Calculated properties

## AcCl$_{3}$ (space group #176), lanthanum dopant on an actinium site, optimal growth conditions for forming the defect
r²SCAN+rVV10 with HSE06 band edges results
remark: further charges may be stable
defect formation energy of the 0 charge state for E$_{F}$ at the valence band edge: 0.02 eV